Simulation summary

With r2SCAN-D4//ωB97X-D3(BJ), we obtain for the protolytic ligand exchange Al(CH3CH(CH3)O)(CH3)2 + N2H4 → Al(CH3CH(CH3)O)(NH2NH)(CH3) + CH4 in the gas phase a 298 K reaction enthalpy of -100.9 kJ mol⁻¹.
Calculations on hydrolysis of the Si–N bond in the silicon nitride cluster model SiF3-NHSi(OH)3 by water in aqueous solution (in neat water with 3 additional explicit waters, associative route) with ωB97M-V/SMD//B3LYP-D4 (remark: this method missed its lab check) yield an electronic energy change from the isolated reactants to intermediate 3 (adduct) of -83.8 kJ mol⁻¹ and an E_elec(PC) rel. to isolated reactants of -121.7 kJ mol⁻¹.
Calculations on the reaction O-Mn(C5H5)* + H2S → O-Mn(SH)* + CpH (co-reactant's ligand exchange; following O-H* + MnCp2 → O-Mn(C5H5)* + CpH; the grafted Mn is bonded to one O and one OH of the surface) on OH-terminated α-cristobalite SiO2(101), 4.9 single SiOH/nm² (1.63 nm² slab cell) with transition-state theory on r2SCAN+rVV10 (remark: this method missed its lab check on barriers; the reference surface isn't in its lowest form; the reference surface relaxed to a lower form) yield a log10 of the gas-surface reaction rate in s⁻¹ per free site at a reactant gas pressure of 1 Torr and 100 °C of 4.3, a log10 of the gas-surface reaction rate in s⁻¹ per free site at a reactant gas pressure of 1 Torr and 200 °C of 3.8, a log10 of the gas-surface reaction rate in s⁻¹ per free site at a reactant gas pressure of 1 Torr and 300 °C of 3.5, a log10 of the gas-surface reaction rate in s⁻¹ per free site at a reactant gas pressure of 1 Torr and 400 °C of 3.3, a log10 of the surface reaction rate constant in s⁻¹, starting from the adsorbed state, at 100 °C of 8.2 and a log10 of the surface reaction rate constant in s⁻¹, starting from the adsorbed state, at 200 °C of 9.0.
With r2SCAN+rVV10, we obtain for a 3-atom cobalt nucleus on the clean distorted cubic TaN(100) surface (most stable structure located, not reacted with the substrate) (remark: this method missed its lab check; the intact adatom is only metastable; the slab's magnetism may be an artefact; a soft, vacancy-free slab, unlike the real crystal) a −E_form per atom of the adsorbed cluster, relative to isolated adatoms (positive = stable) of 0.62 eV and a ΔE for detaching one adatom to infinite separation on the surface of 0.91 eV.
With rev-vdW-DF2 on r2SCAN+rVV10 geometries, we obtain for the reaction Si-O + HBr → Si-Br + H-O of one molecule with one Si-O bond in Si4O5N2 glass (for one representative 1.66 Å Si–O bond, attacked Si coordinated by 3 O and 1 N, leaving O by 2 Si, Si–O–Si angle 93°) (remark: barely checked against measurements; a learned potential made the glass; probably about 0.2 eV too low, to judge by coupled cluster on molecules; the attacked bond doesn't fully break) an energy of the activated complex relative to the free gas and the bare glass of 2.06 eV and a ΔE‡ relative to the molecule's lowest minimum beside the bond of 0.68 eV.
With RPBE, we obtain for H at the Σ5 (001) twist grain boundary in fcc Cu (one solute atom per 0.64 nm²) (remark: the same calculation in r2SCAN missed its lab check) a segregation energy at the most stable site, relative to an interstitial site in bulk Cu (negative = favorable segregation) of -0.15 eV.
Calculations on an O atom (bonded to 4 Zn; 3.19 Å from the defect) at interstitial H (charge +1; as a hydroxyl; nearest metals Zn at 2.4 Å, Zn at 2.5 Å, Zn at 2.6 Å, Zn at 2.8 Å and Zn at 2.8 Å) in a-Ga-Zn-O (cation ratio Ga:Zn = 1:5) with DFT-r2SCAN (remark: not checked against measurements; a learned potential made the glass; without the cell's charged background, about 0.2 eV higher per unit of positive charge; with the core hole its sign may differ) yield an O 1s BE shift (initial state only) vs. mean O BE of the defect-free film of -0.02 eV and an initial-state O 1s core-level shift (CLS) from the same atom's binding energy in the pristine structure of 0.02 eV.
With transition-state theory on HSE06-D3(BJ)//r2SCAN+rVV10 with a ωB97M-V cluster correction, we obtain for the reaction Ta-N-H* + AlCl3 → Ta-N-AlCl2* + HCl (next cycle's ligand exchange; following N-H* + TaCl5 → N-TaCl4* + HCl and then N-TaCl4* + NH3 → N-TaCl3(NH2)* + HCl and then N-TaCl3(NH2)* + NH3 → N-TaCl2(NH2)2* + HCl and then N-TaCl2(NH2)2* + NH3 → N-TaCl(NH2)3* + HCl and then N-TaCl(NH2)3* + NH3 → N-Ta(NH2)4* + HCl; the grafted Ta is bonded to one NH of the surface) on β-Si3N4(0001) slab with 6.0 NH2 and 6.0 NH surface sites per nm² (periodic cell with a 1.50 nm² cross section) (remark: r2SCAN+rVV10 missed its lab check on barriers; a higher saddle may lie on the way; a lower path may exist; the products lie above the transition state) a log₁₀ of the barrier-crossing rate constant (s⁻¹) from an intermediate at 100 °C of -6.4, a log₁₀ of the barrier-crossing rate constant (s⁻¹) from an intermediate at 200 °C of -2.3, a log₁₀ of the barrier-crossing rate constant (s⁻¹) from an intermediate at 300 °C of 0.3 and a log₁₀ of the barrier-crossing rate constant (s⁻¹) from an intermediate at 400 °C of 2.2.
With LAK on r2SCAN geometries, we obtain for an O atom (bonded to 1 In and 2 Ga; 1.81 Å from the defect) at an O vacancy holding two H (charge +2; as one H on metal and a hydroxyl; the missing O was bonded to 1 In and 2 Ga; nearest metals Ga at 1.8 Å, Ga at 1.9 Å, In at 2.3 Å, Ga at 3.1 Å and Ga at 3.3 Å) in a-In-Ga-O (cation ratio In:Ga = 1:5) (remark: such values missed their lab check; a learned potential made the glass) a ¹⁷O quadrupolar coupling constant C_Q of -4.55 MHz.
With DFT-HSE06, we obtain for an N atom (bonded to 3 Si at 1.69 to 1.75 Å; 2.9 Å from the defect's centre; 3.6 Å into the amorphous Si2N2O from the interface) at an N vacancy (charge +1; 4.6 Å into the amorphous Si2N2O from the interface) in a stack of Si2N2O on Si(001) (remark: one small model of the interface) an IAO atomic charge of nitrogen in the electronic ground state of -1.09 e.
With DFT-HSE06, we obtain for a La–P defect pair (La_{Hf}–P_{Si}) in hafnon (HfSiO4) (charge -1, spin 1/2, about C1 symmetry, nucleus: O with 1 Si at 1.63 Å and 2 Hf at 2.11 to 2.26 Å, 3.21 Å from the atom with the most spin) (remark: this charge is never the stable one) an oxygen-17 hyperfine interaction tensor eigenvalue closest to zero of -10.6 MHz, a ¹⁷O A-tensor eigenvalue of intermediate magnitude of -10.8 MHz, an oxygen-17 hyperfine interaction tensor eigenvalue farthest from zero of -17.0 MHz and an A_iso^core(¹⁷O) of 1.27 MHz.
Calculations on a Co-for-Mg substitution (Co_{Mg}) in MgO (overall spin moment 2 μB when the defect charge is +1, 3 μB when it is 0, metastable arrangement when it is +1) with r2SCAN + one-dimensional multiphonon theory with HSE06 coupling (remark: a lower electronic state was found; other routes probably dominate; such values missed their lab check badly, and real capture can be far faster) yield a direct NMP hole capture cross section, 300 K, charge state 0 of 5.2e-19 cm².
With PBE0-D3(BJ) on r2SCAN+rVV10 geometries, we obtain for the reaction Si-N + CH3OH → Si-OCH3 + H-N of one molecule with one Si-N bond in amorphous SiBCN with 8 at.% H (Si28B24N54C8H10 model) (attack on Si bonded to 4 N, cleaving one typical 1.75 Å bond to N that links 3 Si, at 99° and 125° to that bond) (remark: the glass is a bond-switching model; this glass's gap and easiest reactions may be those of defects; the attacked bond doesn't fully break) a calculated supercell bandgap at the Γ point in the transition state of 3.77 eV and a calculated Γ-point band gap of the product supercell of 3.78 eV.
With rev-vdW-DF2 on r2SCAN+rVV10 geometries, we obtain for the reaction Si-CH3 + HBr → Si-Br + CH4 of one molecule with one Si-CH3 bond in OSG network (SiCOH) of composition Si22C22O33H66 with as many CH3 groups as silicon atoms (typical bond of 1.84 Å, Si under attack with bonds to O at 1.62, 1.63, 1.63 Å and to C at 1.84 Å, leaving C bonded to 3 H and 1 Si, making 111°, 111° and 111° with the bond) (remark: not checked against measurements; the glass is a bond-switching model) a pre-reactive complex energy relative to the separated reactants (free molecule and empty glass) of -0.11 eV.
With RPBE//rev-vdW-DF2, we obtain for the reaction Nb(CH3)* → Nb* + CH3* on Si-terminated NbSi2(10-12) precovered with 9.8 Si per nm² (1.53 nm² cell) (remark: the surface itself rearranges; the clean surface's value is doubtful) a ΔE_TS relative to the clean surface (gas-phase reference for both) of -0.62 eV.
Calculations on a Mg-for-Mo substitution (Mg_{Mo}) in hexagonal MoTe2 with DD-RSH-CAM (remark: this charge state isn't settled) yield a nearest-neighbour Mg–Te distance, charge state 0 of 2.79 angstrom, a Mg off-site displacement, q = 0 of 0.30 angstrom, a nearest-neighbour Mg–Te distance, charge state -1 of 2.81 angstrom, a Mg off-site displacement, q = -1 of 0.09 angstrom, a nearest-neighbour Mg–Te distance, charge state -2 of 2.81 angstrom and a Mg off-site displacement, q = -2 of 0.07 angstrom.
With HSE06 (relaxed in HSE06), we obtain for interstitial F in amorphous In-Ga oxide (In:Ga = 1:1) (mean over sites) (remark: a learned potential made the glass; not checked against measurements; a lower hop is often missed; one hop doesn't show how mobile it is) a minimum F jump barrier, charge state -1 of 1.01 eV.
Calculations on the gas-phase reaction of SnCl2 with HN(CH3)2 giving Sn(N(CH3)2)Cl and HCl with collision-limit rate theory on PW6B95-D3(BJ)//ωB97X-D3(BJ) (remark: the same calculation in ωB97M-V missed its lab check on rates; no saddle was found, and the real rate may be far lower) yield a log10 of the upper-bound bimolecular rate constant in cm³/(molecule·s) at 100 °C (high-pressure limit) of -21.3, a log10 of the upper-bound bimolecular rate constant in cm³/(molecule·s) at 200 °C (high-pressure limit) of -19.0, a log10 of the upper-bound bimolecular rate constant in cm³/(molecule·s) at 300 °C (high-pressure limit) of -17.5 and a log10 of the upper-bound bimolecular rate constant in cm³/(molecule·s) at 400 °C (high-pressure limit) of -16.4.
With DFT-HSE06, we obtain for the Ti interstitial (Ti_{i}) in Mg3CdTe4 (space group P-43m, #215) (atomically ordered alloy) (remark: a lower state may be missing; spin-orbit coupling matters here, and is left out; less sure for a partly filled d or f shell; the host's gap may be too narrow; this method missed its lab check) a (+/2+) level relative to the valence band maximum of 1.42 eV and a (+/2+) level's depth below the conduction band minimum of 1.33 eV.
With HISS, we obtain for the Ta interstitial (Ta_{i}) in GaAs (total magnetic moment 3 μB for q = +2 and 2 μB for q = +1) (remark: such values missed their lab check) a structural relaxation energy of the q = +2 state from the atomic positions of the q = +1 state of 0.23 eV, a S_HR in charge state +2, from the geometry of charge state +1 of 15, a 1D effective phonon energy ħΩ, charge +2, +2/+1 CCD of 14 meV, a structural relaxation energy of the q = +1 state from the atomic positions of the q = +2 state of 0.21 eV, a S_HR in charge state +1, from the geometry of charge state +2 of 12 and a 1D effective phonon energy ħΩ, charge +1, +2/+1 CCD of 17 meV.
Calculations on a C atom (bonded to 2 H, O and C; one of 4 alike) of intact adsorbed Si(OEt)4 on bare (-111) surface of monoclinic HfO2 (θ = 0.76 nm⁻²) with HSE06 ΔSCF on r2SCAN+rVV10 geometries (remark: not checked against measurements) yield a C 1s CLS relative to the free Si(OEt)4 molecule, C bound to 2 H, O and C of -0.14 eV.
Calculations on a Mg–vacancy defect pair (Mg_{Zr}–V_{O}) in monoclinic ZrO2 (charge +1, spin 1/2, on the O site with 3 Zr at a mean 2.09 Å, about C1 symmetry, nucleus: Zr with 7 O at 2.09 to 2.34 Å, 3.9 Å from the atom with the most spin) with DFT-HSE06 (remark: this charge is never the stable one; the isotropic part lacks core polarization) yield a ⁹¹Zr anisotropic hyperfine coupling constant b (A∥ = a + 2b) of 0.08 MHz.
With rev-vdW-DF2, we obtain for Zr(C2H4)Cl3(ads) → ZrCl3(ads) + C2H4(ads) on Al-terminated ZrAl3-type ZrAl3(110) (remark: this method missed its lab check) a barrier height from the adsorbed reactant to the transition state of 1.12 eV.
Calculations on the reaction Zr* + 4 F* + 3 Ga(NMe2)3(g) → Zr vacancy + ZrF(NMe2)3(g) + 3 GaF(NMe2)2(g) at a top Zr atom (originally bonded to 6 F) on β-ZrF4 (-111) surface (lateral cell area of 1.80 nm²) with r2SCAN+rVV10 (remark: this method missed its lab check on which materials etch) yield an overall reaction energy per removed atom of 4.09 eV.